First-principles data

ordered KAl1.5Ga1.5 [R3m] | PBE+D3 (remark: doubtful: it includes the strain energy of another functional's geometry) | formation energy from the elements 0.28 eV atom⁻¹
MgMn2Se4 [Fd-3m] | r2SCAN+rVV10 | maximum site-projected spin moment 3.791 μ_B
Pb2HfSnO6 [I4mm] | PBE | electron band mass 0.32 m₀
Ba2MnNiO6 [P4/mmm], +1% uniaxial strain along [110], other dimensions held | PBEsol | net magnetic moment μ 0.42 μB/atom
InGaAlN3 [Cc] | PBEsol | shortest N nearest-neighbour distance 1.890 Å | longest N bond length in the first coordination shell 2.167 Å
LaScO3 [P3m1] | PBEsol | formation energy from the elements -3.42 eV atom⁻¹
ordered AgAl0.5In0.5Te2 [I-4], +1.6% biaxial strain in the (001) plane | r2SCAN | calculated Eg^dir 1.019 eV
Sn3SSe5, sheet | HSE06 | calculated Eg^dir 1.880 eV
vanadyl molybdate [P4/n], +1.2% biaxial strain in the (001) plane | rev-vdW-DF2 | relative change in the (001) interplanar spacing -1.144 %
Sc3InN4 [C2/m], +2.25% biaxial strain in the (001) plane | PBE | total (electronic + ionic) dielectric constant 64.0
CrTiCN [Cm], at 1.5 GPa | PBEsol | longest C bond length in the first coordination shell 2.108 Å | relative change in volume ΔV/V0 -0.537 %
In5GaBi6 [P-4m2], -1.5% biaxial strain in the (100) plane | PBEsol (remark: doubtful) | N(E) within ~0.4 eV of EF 0.285 states/eV per atom | strain energy 2.682 meV/atom
GeZrO4 [R-3m] | PBEsol | formation energy from the elements -2.29 eV atom⁻¹
MgCd3Zn2O6 [P3m1] | PBE | a-axis lattice constant 3.445 Å | cell parameter along the c axis 34.12 Å | crystal density 5.572 g cm⁻³ | ⟨dNN⟩ 2.062 Å
ordered Ge0.75Sn0.25 [P3m1] | PBE | average volume per atom 26.9 Å3/atom
rock-salt lutetium nitride | PET-OMAD-S (machine-learned potential) | bulk modulus 154 GPa